{"formula": "clean Al(111) surface", "case": "surface Al atom (bonded to 6 Al, and to Cl of the adsorbate; 0.4 Å above the adsorbate-free surface's top heavy atom) beside reacted Si2Cl6 (split into Cl5Si2 (on Al) and Cl (on Al)), coverage 0.91 per nm²", "xc": "r2SCAN on r2SCAN+rVV10 geometries", "remark": "other products may be lower", "Bader charge on Al in the ground state [e]": 0.78, "final-state Bader charge of Al, including the core-hole charge [e]": -0.45}
{"formula": "reaction Al(N(CH3)2)3* → Al(N(CH3)2)2* + N(CH3)2* on Al-terminated θ-CuAl2(001) precovered with 6.6 I per nm²", "case": "1.83 nm² cell", "xc": "harmonic transition-state theory on r2SCAN+rVV10//rev-vdW-DF2", "remark": "the same calculation in rev-vdW-DF2 missed its lab check on clean surfaces' barriers; the surface itself rearranges; only an estimate, as no saddle converged; may be too fast, as any rise to the separated fragments isn't counted; further bonds break past the saddle", "log10 k_f(200 °C) in s⁻¹": -34.1, "log10 k_f(300 °C) in s⁻¹": -25.8, "log10 k_f(400 °C) in s⁻¹": -19.9, "log10(s_r) at 300 °C, with s_r the reactive sticking coefficient without blocking by the layer": -36.2}
{"formula": "α-cristobalite SiO2(101) with 2.4 trimethylsilyl-capped oxygen atoms and 2.4 OH groups per nm²", "case": "band of the antisymmetric Si-C stretch of CH3 bonded to Si (mixed with the rock of CH3 bonded to Si; 3 modes per cell), 1.6 nm² cell", "xc": "PBEsol", "remark": "not checked against measurements; one of several forms of this termination; less sure, as it couples to atoms that were held; rough, from few k-points", "I_IR per cell (in-plane, x + y) [km/mol]": 58}
{"formula": "amorphous In-Ga-Zn oxide (In:Ga:Zn = 1:1:2)", "case": "O atom (neighbours Ga at 1.85 Å (which has 5 O), In at 2.10 Å (5 O), In at 2.15 Å (6 O), Zn at 2.38 Å (5 O)), defect-free, quenched sample 5, 1 eV broadening, energy scale calibrated to ZnO's measured peak", "xc": "LAK with a full core hole on r2SCAN geometries", "remark": "not checked against measurements; a learned potential made the glass", "O K-edge absorption intensity at the top of peak 1 of 3 (as a cross section) [Mb]": 0.87, "maximum cross-section σ_max of O K-edge absorption peak 2 of 3 [Mb]": 1.15, "peak absorption cross section σ_peak at the oxygen K edge (3rd peak out of 3) [Mb]": 0.73}
{"formula": "amorphous InGaZnO4 of low density (5.24 g/cm³)", "case": "O atom (neighbours Ga at 1.90 Å (which has 4 O), Ga at 1.93 Å (5 O), In at 2.06 Å (4 O); 2.32 Å from the defect) at an O vacancy (charge +2; the missing O was bonded to 1 In, 1 Ga and 1 Zn; nearest metals Ga at 2.1 Å, In at 2.4 Å, Zn at 2.4 Å, Zn at 2.8 Å and In at 3.2 Å), 1 eV broadening, energy scale calibrated to ZnO's measured peak", "xc": "r2SCAN with a full core hole", "remark": "not checked against measurements; a learned potential made the glass", "peak photoabsorption cross section in the single-peaked O K-edge spectrum [Mb]": 1.07}
{"formula": "amorphous-phase Ta3N5", "case": "reaction Ta-N + HBr → Ta-Br + H-N of one molecule with one Ta-N bond, at one 1.9 Å bond picked for a low transition state, with the attacked Ta bonded to 6 N, and the leaving N to 2 Ta at an angle of 145° to the bond", "xc": "r2SCAN+rVV10", "remark": "a learned potential made the glass", "calculated HOMO–LUMO gap at Γ of the initial molecule-free cell [eV]": 1.72}
{"formula": "t-HfO2 (101) slab in vacuum (P42/nmc, 6 cation layers)", "case": "indexed on a 3.6 × 3.6 × 5.2 Å cell, with 2 H2O taken up on each face, doped with 2 Al for Hf and 1 O vacancy per 45 Å² cell, dopants in the second cation layer at the face with the lower vacuum level before doping", "xc": "r2SCAN+rVV10", "remark": "not checked against measurements; includes the doped film's leaving its phase; sensitive to the arrangement of H; the k-mesh can miss a band edge", "IE at the face with the higher vacuum level in the undoped film [eV]": 6.92, "E_vac − E_VBM at the face with the lower vacuum level before doping [eV]": 4.27, "EA of the face with the higher vacuum level before doping [eV]": 4.22, "electron affinity of the surface that had the lower vacuum level before doping [eV]": 1.56, "calculated E_gap (counting any surface states) [eV]": 2.71}
{"formula": "amorphous mixed oxide of indium, gallium and zinc in the atomic proportions 10:1:1", "case": "In atom (bonded to 5 O; 3.57 Å from the defect) at interstitial H (charge -1; as a hydroxyl; nearest metals In at 2.6 Å, In at 2.6 Å, In at 2.7 Å, In at 2.8 Å and In at 3.1 Å)", "xc": "HSE06 on r2SCAN geometries", "remark": "such values missed their lab check, which had only other elements; a learned potential made the glass; it may ionize in a larger cell; metals trap two of the electrons, and in HSE06 such forms are almost never as stable as charge +1", "C_Q(¹¹⁵In) [MHz]": 211}
{"formula": "Mo", "sg": "Im-3m", "case": "Pt on Mo's site at the ⟨100⟩ edge dislocation, Burgers vector ⟨100⟩, line along ⟨011⟩, glide plane (011), one defect per 8.9 Å of line", "xc": "PBEsol", "Pt nearest-neighbour distance at the dislocation core [Å]": 2.58, "net charge of Pt at the dislocation core from Löwdin population analysis [e]": 0.37, "distance of the lowest-energy site from the dislocation core centre [Å]": 1.7, "excess Voronoi volume of the lowest-energy site, evaluated in the undecorated dislocation core [%]": -6.2}
{"formula": "o-HfO2", "sg": "Pca21", "case": "N–Y defect pair (N_O–Y_Hf), charge +2, at a 3-fold site of O, C1 symmetry, local vibrational mode: the only one", "xc": "RPBE at r2SCAN's lattice", "remark": "its lab check passed, but had no case like this", "vibrational frequency in the harmonic approximation [cm^-1]": 914}
{"formula": "polar orthorhombic (Pca21) Hf0.5Zr0.5O2 with Ba on 3.12% of the cation sites and compensating vacancies on 1.56% of the O sites", "case": "(001) film at +1% biaxial strain, one quasi-random Zr16Hf15BaO63 cell, uniform polarization reversal with the polar and spacer layers swapping roles", "xc": "PBEsol", "remark": "the same calculation in r2SCAN+rVV10 missed its lab check; real films switch at far lower fields", "homogeneous-switching coercive field from the path's steepest slope, forward [MV/cm]": 17.0, "intrinsic coercive field for backward switching, from the steepest slope of the energy path [MV/cm]": 9.7}
{"formula": "amorphous mixed oxide of indium, gallium and zinc in the atomic proportions 2:3:1", "case": "O atom (bonded to 1 Ga and 2 Zn; 3.83 Å from the defect) at an O vacancy (charge +2; the missing O was bonded to 1 In and 2 Ga; nearest metals In at 1.9 Å, Ga at 2.5 Å, Ga at 2.6 Å, Ga at 3.0 Å and Ga at 3.3 Å)", "xc": "r²SCAN", "remark": "such values missed their lab check; a learned potential made the glass", "C_Q (e²qQ/h) of ¹⁷O [MHz]": 4.60, "asymmetry η_Q of the quadrupole coupling tensor": 0.46}
{"formula": "cubic Y2O3", "case": "Ge–vacancy defect pair (Ge_Y–Va_O), charge +3, on the Y site with 6 O at 2.25 to 2.33 Å, atom: O with 1 Ge at 1.81 Å and 3 Y at 2.37 to 2.72 Å, 1.8 Å from the defect", "xc": "r2SCAN ΔSCF", "remark": "such values missed their lab check", "O 1s core-level binding energy shift from the defect-free crystal [eV]": 1.89, "initial-state term of ΔE_B(O 1s) (defective minus perfect crystal) [eV]": 1.94, "ΔE_B(O 1s) due to final-state effects (vs. the pristine host) [eV]": -0.05}
{"formula": "clean GaN(11-20) surface", "case": "reaction Zn(C2H5)2(g) → ZnC2H5* + C2H5* (dissociative adsorption; ZnC2H5 goes to the N atom and C2H5 to the Ga atom) at two bonded surface atoms (bare Ga and bare N), 1.14 nm² cell", "xc": "rev-vdW-DF2//r2SCAN+rVV10", "remark": "not checked against measurements", "reactant E_ad (negative for exothermic adsorption) [eV]": -1.11, "product energy relative to the isolated reactants [eV]": -1.89}
{"formula": "aqueous cleavage of the Si-O bond of Si(OH)2-O in the ring Si(OH)2O(SiH2O)4 (a cluster model of SiO2) by HF2⁻ with NH4⁺", "case": "3 further explicit waters, etchant at 1 mol/L, its parts already together, associative path", "xc": "ωB97M-V/SMD//B3LYP-D4", "remark": "this method missed its lab check", "effective activation Gibbs energy at 25 °C (maximum rise above the lowest preceding minimum, reactants included) [kJ/mol]": 39.9, "log10 of the Eyring rate constant per bond (s⁻¹) at 25 °C and 1 M preassociated etchant": 5.8}
{"formula": "cation-codoped polar orthorhombic Hf0.5Zr0.5O2 containing Sc (12.5% of cation sites) and Mo (6.25% of cation sites)", "case": "stress-free, one quasi-random Hf13Zr13Sc4Mo2O64 cell, single domain, axis 1 the long one and 3 along the polarization as counted from fluorite", "xc": "HSE06", "remark": "not checked against measurements", "stiffness matrix element C11 [GPa]": 247, "stiffness matrix element C22 [GPa]": 358, "stiffness matrix element C33 [GPa]": 363, "stiffness matrix element C23 [GPa]": 104, "stiffness matrix element C13 [GPa]": 51, "stiffness matrix element C12 [GPa]": 85}